Simulation summary

Crystal	Symmetry	Theory	Result
BiNbHf₂	P4/mmm	r²SCAN	interband ε2 (0.5 eV) 20; interband ε2 (0.75 eV) 30; interband ε2 (1 eV) 30; interband ε2 (1.25 eV) 27; interband ε2 (1.5 eV) 27; interband ε2 (2 eV) 22
PtNi₃	P4/mmm	r²SCAN	interband ε2 (0.5 eV) 63; interband ε2 (0.75 eV) 37; interband ε2 (1 eV) 37; interband ε2 (1.25 eV) 38; interband ε2 (1.5 eV) 33; interband ε2 (2 eV) 19
Al₄Mo₂Er	I4/mmm	r²SCAN	interband ε2 (3 eV) 13; interband ε2 (5 eV) 14
Hf2MoB2	P4/mbm	r²SCAN	interband ε2 (3 eV) 18; interband ε2 (5 eV) 12
AlGaGe	F4̄3m	r²SCAN	interband ε2 (0.5 eV) 704; interband ε2 (0.75 eV) 168; interband ε2 (1 eV) 61; interband ε2 (1.25 eV) 35; interband ε2 (1.5 eV) 29; interband ε2 (2 eV) 17
RhRuSc₂	P4/mmm	r²SCAN	interband ε2 (0.5 eV) 44; interband ε2 (0.75 eV) 32; interband ε2 (1 eV) 21; interband ε2 (1.25 eV) 16; interband ε2 (1.5 eV) 13; interband ε2 (2 eV) 10
Zr2IrAl	P21/m	r²SCAN	interband ε2 (0.5 eV) 56; interband ε2 (0.75 eV) 36; interband ε2 (1 eV) 31; interband ε2 (1.25 eV) 32; interband ε2 (1.5 eV) 27; interband ε2 (2 eV) 19
Sr2PdCu2	C2/m	r²SCAN	interband ε2 (3 eV) 7.8; interband ε2 (5 eV) 3.3
Ba3Bi2MgO9	P-3m1	r²SCAN	interband ε2 (3 eV) 1.5; interband ε2 (5 eV) 1.7
Y2IrGa2	C2/m	r²SCAN	interband ε2 (0.5 eV) 46; interband ε2 (0.75 eV) 39; interband ε2 (1 eV) 28; interband ε2 (1.25 eV) 26; interband ε2 (1.5 eV) 20; interband ε2 (2 eV) 16
Ga₆YLa	P4/mmm	r²SCAN	interband ε2 (0.5 eV) 73; interband ε2 (0.75 eV) 31; interband ε2 (1 eV) 34; interband ε2 (1.25 eV) 43; interband ε2 (1.5 eV) 40; interband ε2 (2 eV) 31
NiIrPt	P4/nmm	r²SCAN	interband ε2 (0.5 eV) 201; interband ε2 (0.75 eV) 109; interband ε2 (1 eV) 82; interband ε2 (1.25 eV) 50; interband ε2 (1.5 eV) 35; interband ε2 (2 eV) 25
cubic Laves phase Ru₂Sm	-	r²SCAN	interband ε2 (3 eV) 15; interband ε2 (5 eV) 10
Au₁₂Cu₅Ca₂	R3̄m	r²SCAN	interband ε2 (3 eV) 8.8; interband ε2 (5 eV) 4.7
AuPd₁₄Sc	P4/mmm	r²SCAN	interband ε2 (0.5 eV) 101; interband ε2 (0.75 eV) 66; interband ε2 (1 eV) 47; interband ε2 (1.25 eV) 39; interband ε2 (1.5 eV) 30; interband ε2 (2 eV) 18
AlTi₆As₂	P6̄2m	r²SCAN	interband ε2 (0.5 eV) 41; interband ε2 (0.75 eV) 41; interband ε2 (1 eV) 38; interband ε2 (1.25 eV) 46; interband ε2 (1.5 eV) 33; interband ε2 (2 eV) 16
HfMnPt2	P4/mmm	r²SCAN	interband ε2 (0.5 eV) 14; interband ε2 (0.75 eV) 25; interband ε2 (1 eV) 31; interband ε2 (1.25 eV) 17; interband ε2 (1.5 eV) 15; interband ε2 (2 eV) 17
Np₂MnN₃	Immm	r²SCAN	interband ε2 (0.5 eV) 25; interband ε2 (0.75 eV) 17; interband ε2 (1 eV) 16; interband ε2 (1.25 eV) 16; interband ε2 (1.5 eV) 15; interband ε2 (2 eV) 9.7
Co₂VMg	P4/mmm	r²SCAN	interband ε2 (3 eV) 24; interband ε2 (5 eV) 8.1
ZnCuZrHf	F4̄3m	r²SCAN	interband ε2 (0.5 eV) 22; interband ε2 (0.75 eV) 26; interband ε2 (1 eV) 29; interband ε2 (1.25 eV) 26; interband ε2 (1.5 eV) 25; interband ε2 (2 eV) 19
ZrMoGe	Pnma	r²SCAN	interband ε2 (0.5 eV) 73; interband ε2 (0.75 eV) 44; interband ε2 (1 eV) 33; interband ε2 (1.25 eV) 25; interband ε2 (1.5 eV) 22; interband ε2 (2 eV) 23
ZnBi₂O₆	P4₂/mnm	r²SCAN	interband ε2 (3 eV) 3.7; interband ε2 (5 eV) 2.6
Ag2Au8Sn	C2/m	r²SCAN	interband ε2 (0.5 eV) 157; interband ε2 (0.75 eV) 73; interband ε2 (1 eV) 40; interband ε2 (1.25 eV) 24; interband ε2 (1.5 eV) 15; interband ε2 (2 eV) 7.5
Er2NiSn6	Cmmm	r²SCAN	interband ε2 (0.5 eV) 55; interband ε2 (0.75 eV) 50; interband ε2 (1 eV) 33; interband ε2 (1.25 eV) 30; interband ε2 (1.5 eV) 32; interband ε2 (2 eV) 23
YHfCu6	Pmm2	r²SCAN	interband ε2 (3 eV) 11; interband ε2 (5 eV) 8.6
AlNi₄Ca₂Ge₃	P4̄m2	r²SCAN	interband ε2 (3 eV) 7.3; interband ε2 (5 eV) 6.8
Co2TaAl	Fm-3m	r²SCAN	interband ε2 (3 eV) 31; interband ε2 (5 eV) 12
Ir₂Sr₃As₄	C2/m	r²SCAN	interband ε2 (3 eV) 7.5; interband ε2 (5 eV) 6.9
AgMg₆Sc	P6̄m2	r²SCAN	interband ε2 (3 eV) 8.4; interband ε2 (5 eV) 2.1
Sn₂NiMg₂	I4₁/amd	r²SCAN	interband ε2 (0.5 eV) 115; interband ε2 (0.75 eV) 70; interband ε2 (1 eV) 38; interband ε2 (1.25 eV) 27; interband ε2 (1.5 eV) 17; interband ε2 (2 eV) 13
AlMg₄Sc₃	Immm	r²SCAN	interband ε2 (0.5 eV) 57; interband ε2 (0.75 eV) 42; interband ε2 (1 eV) 42; interband ε2 (1.25 eV) 37; interband ε2 (1.5 eV) 32; interband ε2 (2 eV) 20
In₂Pd₃Na₃	P6̄2m	r²SCAN	interband ε2 (3 eV) 8.2; interband ε2 (5 eV) 3.7